Computed values

With RPBE, we obtain for Hf2GeN in P63/mmc, No. 194 (compare: mixture) a RPBE equilibrium volume of 15.72 A^3/atom and a RPBE formation energy of -0.961 eV per atom.